First-principles data

Within PBE, In$_2$GaPSb$_2$ (Imm2) is found to have a longest distance from In to its first shell of neighbours of 2.867 Å.